Calculated properties

Rb2Cd2OSe2 [P-1, triclinic]
functional: HSE
a: 13.30 angstrom
lattice parameter b: 4.309 angstrom
cell length c: 7.935 angstrom
volumetric mass density: 4.871 g/cc
average nearest-neighbor distance: 2.533 angstrom
avg. distance from Se to its 3 NNs: 2.720 angstrom

Sn3GeSi2 [P3m1, trigonal], phosphorus-for-tin substitution (PSn) (site 5 of 6), 1 in 18
functional: HSE
theoretical HOMO-LUMO energy gap ΔEHL: 0.000 eV

ordered MoS0.5Se1.5 [Pmm2, orthorhombic], chromium-for-molybdenum substitution (CrMo) (site 3 of 4), 1 in 8
functional: LAK
remark: doubtful: it includes the strain energy of another functional's geometry
substitution energy: 1.62 eV

rhombohedral polonium, neutral argon interstitial (Ar_i), 32-atom cell
functional: r²SCAN
density of states within about 0.4 eV of the Fermi energy: 0.614 states/eV per atom

Ru3Rh2CoAl6 intermetallic [Immm, orthorhombic], neutral vacant rhodium site (VRh), 24-atom cell
functional: MS0
density of states within about 0.4 eV of the Fermi energy: 0.310 states/eV per atom

In2Ga2N3As [Cm, monoclinic], (010) surface plane, 6.8 Å film
functional: HSE
theoretical Eg^dir: 1.318 eV

Fe2CoNi3 intermetallic [Cmmm, orthorhombic], (010) surface plane, 10.4 Å film
functional: HSE
vacuum work function: 4.40 eV

molybdenum zinc indium fluoride MoZnInF6 [P312, trigonal], neutral indium interstitial (In_i), 27-atom cell
functional: RS-DDH
theoretical largest gap near EF: 2.665 eV
highest spin magnetic moment among all atomic sites: 1.995 μ_B

barium calcium antimonide BaCaSb [P4/nmm, tetragonal], (100) surface plane, 7.4 Å film
functional: HSE
vacuum work function: 2.83 eV

TeAsI [P21/m, monoclinic], two-dimensional structure, 1 layer
functional: GW (G0W0@r2SCAN)
theoretical Eg^dir: 2.114 eV

Cu2Al intermetallic [I41/amd, tetragonal], (001) surface plane, 11.1 Å film
functional: r²SCAN
density of states within about 0.2 eV of the Fermi energy: 0.259 states/eV per atom

ZnIn5As5Sb [Fmm2, orthorhombic], middle pair
functional: GGA-PBEsol
remark: doubtful: the reference from which the result counts may be unsound
defect pairing energy (negative when pairing is favourable): -0.072 eV

ordered BaPbTa0.5Nb1.5O6 [I4mm, tetragonal]
functional: r²SCAN
formation energy from the elements: -2.70 eV/atom

Y4ZnSe3 [Pm-3m], Ni substituting for Zn, 1 in 4
functional: GGA-PBEsol
remark: doubtful
substitution energy: 0.46 eV

Sb2SeTe2 [P-1, triclinic], two-dimensional structure, 2 layers
functional: PBEsol+D3(BJ)
EA: 4.58 eV

YRh4CuGa2 [P4/mmm], Sn substituting for Ga (14-fold site), 1 in 8
functional: GGA-PBEsol
substitution energy: -0.22 eV

Ti5Si3N [P63/mcm, hexagonal], neutral oxygen interstitial (O_i), 36-atom cell, from the pure elements
functional: HSE
remark: doubtful: it includes the strain energy of another functional's geometry
formation enthalpy: -1.81 eV

Ir4CuAl3 intermetallic [Fmmm, orthorhombic]
functional: r²SCAN
average volume per atom: 13.3 Å³ per atom

SrIrIn2 intermetallic [Cmcm, orthorhombic]
functional: HISS
density of states within about 0.4 eV of the Fermi energy: 0.390 states/eV per atom

Y2CoZn intermetallic [Fm-3m, cubic]
functional: MACE-MPA-0 (machine-learned potential)
vL (polycrystal): 4.404 km s⁻¹
transverse sound velocity vt of the polycrystalline aggregate: 2.318 km s⁻¹
Debye temperature from elastic wave velocities: 281.1 K

ordered RhAsTe0.25Se0.75 [R3, rhombohedral]
functional: r²SCAN
average volume per atom: 18.3 Å³ per atom

ZrBi intermetallic [P213, cubic], neutral bismuth-on-zirconium antisite (BiZr), 32-atom cell
functional: BEEF-vdW
density of states within about 0.4 eV of the Fermi energy: 0.543 states/eV per atom

ZnGaNO [Pmc21, orthorhombic], (010) surface plane, 16.7 Å film
functional: HSE12s
remark: doubtful: it includes the strain energy of another functional's geometry
surface energy: 1.49 J/m^2

barium calcium iridium oxide Ba3CaIr2O9 [P-3m1, trigonal], neutral vacant barium site (VBa) (site 2 of 2), 30-atom cell, from the pure elements
functional: MACE-MPA-0 (machine-learned potential)
formation enthalpy: 6.27 eV

In2Al5GeSb6 [P1], close pair
functional: r²SCAN
remark: doubtful
net spin magnetic moment per cell: 0.222 μ_B
highest spin magnetic moment among all atomic sites: 0.048 μ_B
defect pairing energy (negative when pairing is favourable): 0.074 eV

Ni2CuSn4 intermetallic [R-3m, rhombohedral], (0001) surface plane, 8.6 Å film
functional: LDA
vacuum work function: 4.32 eV

Ru2PtCuAl2 intermetallic [Cmmm, orthorhombic], (010) surface plane, 12.6 Å film
functional: WC
density of states within about 0.2 eV of the Fermi energy: 0.904 states/eV per atom

yttrium bismuth telluride Y5Bi4Te [I4/m, tetragonal]
functional: PET-OMat-S (machine-learned potential)
shear modulus (VRH average): 28.60 GPa
VRH Young's modulus: 72.45 GPa
C11: 112.6 GPa
C12: 27.72 GPa
C13: 14.22 GPa
C33: 128.1 GPa

Bi7SbO4S8 [I4mm, tetragonal]
functional: rev-vdW-DF2
formation energy from the elements: -0.80 eV/atom

CrB-type YGe
functional: GGA-PBEsol
density of states within about 0.2 eV of the Fermi energy: 0.485 states/eV per atom
mean carrier speed at the Fermi energy: 4.808 10⁵ m/s

strontium gallium oxide Sr3GaO [Pm-3m, cubic]
functional: r²SCAN
density of states within about 0.4 eV of the Fermi energy: 0.663 states/eV per atom
shear modulus (VRH average): 22.86 GPa
VRH Young's modulus: 58.42 GPa
C11: 60.94 GPa
C12: 35.26 GPa
C44: 33.62 GPa

Sr4PSbI2 [P2/m, monoclinic], germanium-for-antimony substitution (GeSb), 1 in 4
functional: r²SCAN
net spin magnetic moment per cell: 1 μ_B
highest spin magnetic moment among all atomic sites: 0.464 μ_B